Computed values

At the GGA-PBEsol level, W at the Σ5 (210)[001] symmetric tilt grain boundary in bcc Mo (one solute atom per 0.89 nm²) (remark: the same calculation in r2SCAN missed its lab check) shows a segregation energy from a substitutional site in bulk Mo (negative if bound) (most stable site) of -0.01 eV.